Simulation summary

Compound; Case; Theory; Remark; Result
(0001) face of beta-Si3N4 with a mixed termination of 6.0 Cl and 6.0 NH per square nanometre; reaction Ru(dmbd)(CO)3 → Ru(dmbd)(CO)2* + CO (Ru(dmbd)(CO)3 = tricarbonyl(2,3-dimethylbutadiene)ruthenium), 1.50 nm² cell, gas at 10 Pa; transition-state theory on ωB97M-V//r²SCAN+rVV10; r2SCAN+rVV10 missed its lab check on sticking probabilities; "activation energy of the reaction from the adsorbed state, from the local Arrhenius slope at 250 °C 1.52 eV; base-10 logarithm of the unimolecular rate constant from the adsorbed state in s⁻¹ at 250 °C -1.0; log10(k_rev/s⁻¹) at 250 °C 9.5; log10 of the reaction probability at 250 °C -14.7"
(0001)-oriented hexagonal La2O3 with a hydroxyl-terminated surface carrying 10.0 OH sites per nm²; "tricarbonyl(trimethylenemethane)ruthenium adsorbed on a full inhibitor layer of aniline (bound by aniline + OH* → C6H6N* + H2O; 3.3 per nm²), 1.20 nm² cell"; transition-state theory on rev-vdW-DF2//r²SCAN+rVV10; "not checked against measurements; the slab has a lower form; the surface has many forms, and lower ones may exist; with estimated vibrations"; "molecular desorption activation energy from the local Arrhenius slope at 250 °C 0.52 eV; log10(k_des/s⁻¹) for molecular desorption at 150 °C 11.4; log10(k_des/s⁻¹) for molecular desorption at 250 °C 12.6"